Computed values

PbZn<sub>2</sub>O<sub>3</sub> [#71], at 5 GPa; TASK; mean electron mass: 0.83 m_e
MgCd<sub>3</sub>S<sub>2</sub>Se<sub>2</sub> [#160]; r2SCAN meta-GGA; bulk modulus: 55 GPa
Cd<sub>8</sub>SeTe<sub>7</sub> [#25]; DFT (PBEsol); volume: 33.4 Å³/atom
Pd2AuTe6 [P-31m], P-31m atomic arrangement with 67% mixed pairs; r2SCAN meta-GGA; lattice constant a: 7.131 Å; lattice constant c: 5.186 Å; density: 8.546 g/cm³; mean distance to the nearest neighbour: 2.741 Å